First-principles data

SiMe3Cl adsorbed on GaAs(110), with one OH on each top Ga and one H on each top As, 0.74 intact molecules per nm² by HSE06-D3//r2SCAN+rVV10 (remark: not checked against measurements; the surface is metastable, as it has a lower form; at best metastable, as a reacted form is lower in r2SCAN+rVV10) => adsorption energy (negative if bound) -0.58 eV
B-niobium pentoxide, Au substituting for Nb, optimal growth conditions for doping, Au at 0 eV and Nb at -7.36 eV on a chemical-potential scale where the pure elements are 0 by r2SCAN with HSE06 band edges (remark: not checked against measurements) => formation energy with Fermi level at valence band top (charge -2) 8.92 eV, formation energy with Fermi level at valence band top (charge -3) 11.98 eV, formation energy with Fermi level at valence band top (charge -4) 15.21 eV, formation energy with Fermi level in mid gap 4.43 eV
In–P bond cleavage in In(OH)₂(H₂O)-PH₂ (a cluster model of InP) by OH⁻ in aqueous solution, no extra explicit waters, [etchant] = 1 mol/L, by hydrolysis by ωB97M-V/SMD//B3LYP-D4 (remark: this method missed its lab check; includes the metal's uptake of water; the metal may hold too few waters; with so few waters the separated reactants lie too high, so the etchant seems too reactive) => Gibbs energy of the reactant complex relative to the separated reactants (25 °C) -75.1 kJ/mol, Gibbs energy of the first transition state relative to the separated reactants (In-O forms and In-P breaks, 25 °C) 29.8 kJ/mol, Gibbs energy of the intermediate relative to the separated reactants (with the bond broken and no new group other than water on the metal, 25 °C) 23.9 kJ/mol, Gibbs energy of the product complex relative to the separated reactants (25 °C) -47.8 kJ/mol
bilayer of GaSe-type Ga2SSe (S-Ga-Ga-Se from the bottom) on PtSe2 in AbC AccA stacking, stacking listed bottom to top, anions in uppercase, layers strained to a common in-plane lattice constant by optB86b-vdW (remark: not checked against measurements) => valence band maximum relative to the vacuum above -5.314 eV, conduction band minimum relative to the vacuum above -4.056 eV
splitting of surface-bound NiCl into adsorbed nickel and chlorine atoms on Al-terminated NiAl(100) by r2SCAN+rVV10//rev-vdW-DF2 (remark: the same calculation in rev-vdW-DF2 missed its lab check) => activation barrier from the adsorbed reactant 0.41 eV
SiH₂Cl₂* → SiHCl₂* + H* step on Si-terminated TaSi₂(101̄2) at a N(CH₃)₂ precoverage of 3.9 nm⁻², simulation cell of 1.53 nm² in the surface plane by RPBE//rev-vdW-DF2 (remark: the layer rearranges into a higher form than its reference, and a lower one may exist; getting through the layer probably has a higher barrier) => energy of the transition state relative to the gas-phase reactant 1.23 eV
zinc-blende boron nitride, Co substituting for B, charge 0, spin 1, about Cs symmetry, nucleus: N with 3 B at 1.51 to 1.53 Å and 1 Co at 1.79 Å, 1.79 Å from the atom with the most spin by r2SCAN on HSE06 geometries => quadrupole coupling eQVzz/h of ¹⁴N -1.15 MHz, net spin on the atom (in its Voronoi cell) 0.110 electrons
a-Zn₂SiO₄, reaction Zn-O + H2 → Zn-H + H-O of one molecule with one Zn-O bond, attack at the Zn of one ZnO4 unit, on a typical 1.94 Å bond whose leaving O is linked to 1 Si and 2 Zn at 101° and 134° to it by rev-vdW-DF2 on r2SCAN+rVV10 geometries (remark: the same calculation in r2SCAN+rVV10 missed its lab check on reaction energies; a learned potential made the glass; other bonds change too; the search is unsure in glasses with a metal; reducing the cations instead may be far more favourable) => reaction energy (from the free gas and the empty glass, negative if favourable) 1.52 eV
amorphous oxide of Ga and Zn in the atomic ratio 1:2, Zn atom (with a share of the trapped electrons; neighbours O at 1.99, 2.02 and 2.03 Å; nearest metal Zn at 2.61 Å; 1.51 Å from the defect) at an O vacancy (charge 0; the missing O was bonded to 4 Zn; nearest metals Zn at 1.5 Å, Zn at 1.6 Å, Zn at 1.9 Å, Zn at 2.2 Å and Zn at 3.1 Å) by HSE06 ΔSCF on r2SCAN geometries (remark: not checked against measurements; a learned potential made the glass) => core-level Zn 2p binding-energy shift (relative to its element's mean in the defect-free film) 0.15 eV
gas-phase dissociative electron attachment e⁻ + Si(NMe2)2(OH) → Si(NMe2)(OH) + NMe2⁻ by CCSD(T)//ωB97X-D3(BJ) (remark: not checked against measurements) => thermochemical threshold energy at 0 K 1.37 eV
niobium disilicide (P6₂22, #180), Mn substituting for Si by r²SCAN (remark: not checked against measurements) => solution energy (against bulk Mn and bulk Si) 1.11 eV
amorphous In-Zn oxide (In:Zn = 1:2), In atom (neighbours O at 2.08, 2.09, 2.22 and 2.27 Å; nearest metal Zn at 2.97 Å; 1.92 Å from the defect) with the most spin in its sphere at an O vacancy with one H 3.9 Å away (charge 0; as H on metal; the missing O was bonded to 1 In and 3 Zn; the metals nearest to the vacant site are In at 1.9 Å, Zn at 1.9 Å, In at 2.4 Å, In at 2.6 Å and Zn at 3.2 Å) by HSE06 on r2SCAN geometries (remark: not checked against measurements; a learned potential made the glass; it may ionize in a larger cell; this method's Ga and In couplings were 30 to 70% too small in two measured radicals; the isotropic part lacks core polarization; this form is never the stable one in HSE06) => isotropic ¹¹⁵In hyperfine coupling 1998 MHz, principal ¹¹⁵In hyperfine value (smallest in size) 1942 MHz, principal ¹¹⁵In hyperfine value (middle in size) 1950 MHz, principal ¹¹⁵In hyperfine value (largest in size) 2102 MHz
monoclinic zirconia, Ru substituting for Zr, charge +2, spin 1, about C1 symmetry, nucleus: O with 1 Ru at 2.11 Å, 3 Zr at 2.22 to 2.32 Å and 2 O at 2.38 to 2.40 Å, 2.11 Å from the atom with the most spin by PBEsol on HSE06 geometries (remark: the ground state is unsure) => isotropic ¹⁷O hyperfine coupling a 0.15 MHz, axial ¹⁷O hyperfine coupling b (A∥ = a + 2b) 2.56 MHz, quadrupole coupling eQVzz/h of ¹⁷O -6.09 MHz, net spin on the atom (in its Voronoi cell) -0.003 electrons
HCHO adsorbed on the MeCp-precovered Ru(0001) surface (1.9 MeCp/nm²), simulation cell of 1.59 nm² in the surface plane by rev-vdW-DF2 => net Bader charge on the adsorbate -0.64 e, work function change on adsorption 0.01 eV, highest harmonic wavenumber of the adsorbate 2512 cm-1
rhombohedral barium titanate, vanadium substituting for Ti, Δμ_i = 0 for all elements, relative to the elemental phases by HSE06 (remark: a hybrid suits this metal reservoir poorly; not checked against measurements) => formation energy with Fermi level at valence band top (charge -3) 11.46 eV
gaseous tricarbonyl(nitrosyl)cobalt (Co(CO)3(NO)), O atom (bonded to C; one of 3 alike), isolated molecule by all-electron r2SCAN ΔSCF on r2SCAN+rVV10 geometries => core-level O 1s binding-energy shift (relative to O bonded to 2 H in gaseous H2O) 0.16 eV